Calculated properties

Compound	Space group	experiment	Theory	Remark	Enthalpy of formation [eV/atom]
Ge₂ScV	Pmn2₁, No. 31	-	PBE	-	-0.45
Al₄O₈Si	C2/m, No. 12	-	RPBE	doubtful: it includes the strain energy of another functional's geometry	-2.69
Si₂TaTi	Cmmm, No. 65	-	r2SCAN	doubtful: it includes the strain energy of another functional's geometry	-0.37
Hg₂PbSn	Cmmm, No. 65	-	r2SCAN	doubtful: it includes the strain energy of another functional's geometry	0.09
C₂SiZr	P6₃mc, No. 186	-	PET-OMAD-S (machine-learned potential)	-	0.05
AsGaIn₂Sb₂	Imm2, No. 44	-	PET-MAD-S 1.6 (machine-learned potential)	-	-0.02
alpha-SnS	Pnma	formation enthalpy = -100 kJ/mol (298 K)	r2SCAN	doubtful: it includes the strain energy of another functional's geometry	-0.49
ordered In₀.₅Al₀.₃₇₅Ga₀.₁₂₅P₀.₅As₀.₅	P1, No. 1	-	r2SCAN+D3(BJ)	doubtful: it includes the strain energy of another functional's geometry	-0.47
KO₃RbSn₂	R-3m, No. 166	-	PBEsol	-	-1.48
tetradymite-type Sb₂SeTe₂	R-3m, No. 166	-	PW91	doubtful: it includes the strain energy of another functional's geometry	-0.18
Al₂As₃In₄P₂Sb	P1, No. 1	-	PBEsol+D3	-	-0.25
ordered Sr₀.₅Ca₀.₅TiO₃	Fm-3m, No. 225	-	LDA	-	-3.54